Calculated properties

crystal & space group & functional & E$_{form}$ [eV/atom] \\
\hline
KHg2F5 & Immm & vdW-DF-cx & -2.04 \\
Ni3Al5 & Cmmm & SevenNet-0 (machine-learned potential) & -0.46 \\
BaLa5Se8 & I-4 & SevenNet-0 (machine-learned potential) & -2.07 \\
SrSnP$_{2}$O$_{8}$ & C2/m, No. 12 & hybrid DFT (HSE06) & -2.53 \\